Q: What does r²SCAN+rVV10 give for orthorhombic terbium(III) selenide (Fddd)?
A: The energy of formation is -2.19 eV/atom.

Task: estimate the DFT-r2SCAN result for a (150)-oriented surface of monoclinic KNa₁₀Al₁₁O₂₂ (Cm) (remark: may be polar).
Answer: surface energy 1.36 J/m2

Task: estimate the G0W0 with spin-orbit coupling result for tetragonal Cd₄BeS₅ (I4̄).
Answer: computed band gap 2.90 eV

Q: What does RPBE give for a (001)-oriented surface of tetragonal Ta₈Nb₈InSe₇ (P4mm) (slab: large) (remark: relaxed again to a c axis 29% longer than its try's)?
A: The adsorption energy of H by RPBE is 0.24 eV, the adsorption energy of N by RPBE is -1.29 eV and the adsorption energy of H less that of N by RPBE is 1.53 eV.

Task: estimate the DFT-r2SCAN result for hexagonal Y₆AgAu₂Al₃O₁₅ (P6̄2m).
Answer: volume 13.8 Å³/atom

Task: estimate the DFT-r2SCAN result for a (001)-oriented surface of orthorhombic LuHfTaN₄ (Pnma).
Answer: surface energy 1.29 J/m2

Q: What does DFT-r2SCAN give for orthorhombic Hf₃Zr₂Nb₃N₈ (Cmme)?
A: The volume is 11.4 Å³/atom.

Q: What does DFT-r2SCAN give for a (110)-oriented surface of orthorhombic magnesium silicon arsenide (Pna2₁) (remark: may be polar)?
A: The surface energy is 0.72 J/m2.